Calculations on SnSc4S7 (space group P-3m1) with rVV10 yield a direction-averaged hole mass mh (harmonic mean) of 1.115 m₀, a Hill shear modulus of 20.85 GPa, a polycrystalline Young's modulus (Hill) of 53.65 GPa, an elastic constant C11 of 104.6 GPa and an elastic constant C12 of 33.03 GPa.
Calculations on Cd2GeSe4 (space group I-4) with WC (remark: without LO-TO splitting) yield a highest Γ-point phonon frequency of 281 cm⁻¹.
Calculations on ordered Al0.5In0.5O (space group I4mm) (under uniaxial strain of -2% in the [110] direction) with LDA yield a calculated Eg (direct) of 2.538 eV.
Calculations on GaSF (space group R3m) (at 2 GPa) with HSE06+D3 yield a calculated Eg (direct) of 4.710 eV.
With PBEsol, we obtain for Hf2NiS4 (space group Cm) a Hill shear modulus of 46.02 GPa, a polycrystalline Young's modulus (Hill) of 116.2 GPa, a highest Gamma-point phonon wavenumber of the calculated cell of 392.0 cm⁻¹, a polycrystalline Poisson's ratio ν (Hill average) of 0.263, a longitudinal sound velocity vl (polycrystalline) of 4.502 km s⁻¹ and a polycrystalline transverse sound velocity of 2.553 km s⁻¹.
With MACE-MPA-0 (machine-learned potential), we obtain for ordered Cd0.25Zn0.75O (space group P-4m2) (under uniaxial strain of +0.5% in the [001] direction) (remark: without LO-TO splitting) a highest Γ-point phonon frequency of 511 cm⁻¹.
Calculations on HfTiNbGe (space group P4mm) with HSE06 yield a DOS within ~0.2 eV of EF of 0.560 states/eV per atom, a mean Fermi speed of 4.059 10⁵ m/s, a Hill shear modulus of 49.65 GPa, a polycrystalline Young's modulus (Hill) of 133.2 GPa, an elastic constant C11 of 181.7 GPa and an elastic constant C12 of 142.1 GPa.
With PBEsol, we obtain for RuTi (space group R-3m) a DOS within ~0.4 eV of EF of 0.290 states/eV per atom, a Hill shear modulus of 115.4 GPa, a polycrystalline Young's modulus (Hill) of 297.5 GPa, an elastic constant C11 of 379.6 GPa, an elastic constant C12 of 150.4 GPa and an elastic constant C13 of 173.2 GPa.
Calculations on HfNb3Ta4Ge4 (space group Amm2) with r2SCAN yield a density of 11.63 g cm⁻³, an average nearest-neighbour interatomic distance of 2.691 angstrom, a cell parameter a of 5.405 angstrom, a b of 5.406 angstrom, a unit-cell parameter c of 14.38 angstrom and an average distance d_avg from Hf to the 5 nearest atoms of 2.740 angstrom.
Calculations on ordered GaP0.5As0.25Sb0.25 (space group P3m1) (under uniaxial strain of +2% in the [1-100] direction, other dimensions fixed) with PET-OMat-S (machine-learned potential) (remark: without LO-TO splitting) yield a highest Γ-point phonon frequency of 337 cm⁻¹.
Calculations on Zr3PbO8 (space group C222) with SevenNet-l3i5 (machine-learned potential) yield a polycrystalline transverse sound velocity of 2.377 km s⁻¹ and an elastic-constant Debye temperature TD of 323.3 K.
Calculations on Ti2WMoS2Se6 (space group Pmm2) (+1% biaxial strain in the (010) plane) with r²SCAN+D3(BJ) (remark: without LO-TO splitting) yield a highest Γ-point phonon frequency of 384 cm⁻¹.
Calculations on TiIrCdAl (space group F-43m) with PET-OMat-S (machine-learned potential) yield a frequency of the lowest Γ-point optical mode (negative values denote imaginary frequencies) of 92.29 cm⁻¹, an average lattice thermal conductivity at room temperature of 2.249 W/m·K and an isotropic average of the lattice thermal conductivity tensor at room temperature in the absence of isotopic disorder of 2.268 W/m·K.
With HSEsol, we obtain for Ir2Si (space group I4/mmm) (on the lattice of Pt2Si) a frequency of the lowest Γ-point optical mode (negative values denote imaginary frequencies) of 110.3 cm⁻¹.
Calculations on WNi3 (space group P63/mmc) with r2SCAN yield a DOS within ~0.2 eV of EF of 0.896 states/eV per atom.
Calculations on TaMoW2 (space group Fm-3m) with PET-OMAD-S (machine-learned potential) yield an atomic volume of 16.0 Å^3/atom.
Calculations on Zr3SeS5 (space group R3) (ε_biax = -0.5% in the (0001) plane) with HSE06+D3 yield a frequency of the lowest Γ-point optical mode (negative values denote imaginary frequencies) of 65.87 cm⁻¹.
With r2SCAN, we obtain for ordered Sr0.25Ca0.75O (space group Pm-3m) (ε_biax = +1% in the (001) plane) a frequency of the lowest Γ-point optical mode (negative values denote imaginary frequencies) of 148.4 cm⁻¹, a mean high-frequency relative permittivity of 3.522, a static refractive index n(0) averaged over directions of 1.877 and a ne − no of 0.003.
With r2SCAN, we obtain for CaPd2Ga3 (space group P6/mmm) a calculated band gap of 0.00 eV.
Calculations on VInF3 (space group Pm-3m) (ε_biax = -3% in the (111) plane) with HSE06 yield a cell parameter a of 4.177 angstrom, a density of 5.091 g cm⁻³, an average nearest-neighbour interatomic distance of 2.248 angstrom, a smallest first-neighbour distance of fluorine of 2.089 angstrom, a longest F bond length in the first coordination shell of 2.089 angstrom and a strain perpendicular to the (111) plane of 3.689 %.
With PET-OMAD-S (machine-learned potential), we obtain for Mg3NSb (space group Pm-3m) (remark: without LO-TO splitting) a highest Γ-point phonon frequency of 460 cm⁻¹.
With PBEsol, we obtain for hexagonal-diamond Ge (space group P63/mmc) (under uniaxial strain of +2% in the [1-100] direction) a frequency of the lowest Γ-point optical mode (negative values denote imaginary frequencies) of 49.83 cm⁻¹.
With PET-OMat-S (machine-learned potential), we obtain for In7P2As2Sb3 (space group R3m) (under uniaxial strain of +2.4% in the [0001] direction, other dimensions fixed) a frequency of the lowest Γ-point optical mode (negative values denote imaginary frequencies) of 22.16 cm⁻¹.
With r2SCAN, we obtain for NiWSe4 (space group P2/c) a frequency of the lowest Γ-point optical mode (negative values denote imaginary frequencies) of -64.04 cm⁻¹.
With TM, we obtain for Ga5N3P2 (space group R3m) a DOS within ~0.2 eV of EF of 0.046 states/eV per atom.
With rSCAN, we obtain for ordered Hf0.25Zr0.75C (space group Pm-3m) an enthalpy of formation of -1.10 eV per atom.
With r2SCAN, we obtain for HfSnO4 (space group I-4m2) (ε_biax = +1.6% in the (110) plane) an atomic volume of 14.0 Å^3/atom.
Calculations on ordered In0.5Al0.5Sb (space group P-4m2) (ε_biax = -1.6% in the (001) plane) with LDA (VWN) yield a calculated band gap of 0.29 eV.
Calculations on ordered Hf0.6Ti0.4S0.2Se1.8 (space group P3m1) with r²SCAN+rVV10+SOC yield an atomic volume of 23.7 Å^3/atom.
With PBEsol+DMFT, we obtain for TiPdIn (space group Cmcm) (same cell size and shape as HfPdIn) a largest long-lived d-shell local moment in the paramagnetic state of 0.501 Bohr magnetons, a maximum short-time (τ = 0) d-shell moment of 1.705 Bohr magnetons and a quasiparticle mass enhancement of 1.496.
With r²SCAN+rVV10, we obtain for NaMgBi (space group R-3m) (remark: doubtful: it includes the strain energy of another functional's geometry) an enthalpy of formation of -0.46 eV per atom.
Calculations on Cu2Ag (space group Fd-3m) (same cell size and shape as Cu2In) with r2SCAN yield a total EPC strength λ of 0.291 and an electron mean free path λ (300 K) of 16.03 nm.